PbSn4S5 [I4], (100) surface, 18.3 Å film
functional: HISS
calculated smallest direct gap: 1.757 eV